Computed values

We ran r2SCAN meta-GGA on Mg5Zr3Ta (Imm2) and found that its polycrystalline transverse sound velocity is 2.670 km s⁻¹ and its Debye temperature from elastic constants is 315.1 K.

When La8Sb3As2S3 (C2/m) is calculated with r2SCAN meta-GGA, the polycrystalline transverse sound velocity is 2.564 km s⁻¹ and the Debye temperature from elastic constants is 271.7 K.

We ran PET-MAD-S 1.6 (machine-learned potential) on Y2Sc2GeBiTe2 (P2/m) and found that its polycrystalline transverse sound velocity is 2.486 km s⁻¹ and its Debye temperature from elastic constants is 272.2 K.

We ran MACE-MPA-0 (machine-learned potential) on CrIr3Ru2 (Amm2) and found that its polycrystalline transverse sound velocity is 3.473 km s⁻¹ and its Debye temperature from elastic constants is 478.7 K.

When Co2Pt3Cu (P4/mmm) is calculated with DFT (PBEsol), the polycrystalline transverse sound velocity is 2.581 km s⁻¹ and the Debye temperature from elastic constants is 364.7 K.

We ran PET-MAD-S 1.6 (machine-learned potential) on Sr2Mg2Ag3AuZn2 (C2) and found that its polycrystalline transverse sound velocity is 1.603 km s⁻¹ and its Debye temperature from elastic constants is 189.4 K.

We ran PET-OMat-S (machine-learned potential) on Ti10Mn8FeRu (I4/mmm) and found that its polycrystalline transverse sound velocity is 3.007 km s⁻¹ and its Debye temperature from elastic constants is 422.5 K.

When TiCu3AgAl (Amm2) is calculated with PET-MAD-S 1.6 (machine-learned potential), the polycrystalline transverse sound velocity is 2.410 km s⁻¹ and the Debye temperature from elastic constants is 337.0 K.